DFT results

Q: What does DFT-PBE give for SnGeCSi9 (Cm) (remark: doubtful: it includes the strain energy of another functional's geometry)?
A: The ΔH_mix relative to SnGe₂Si₉ (Cm) and SnC₂Si₉ (Cm) is 5.356 meV/atom.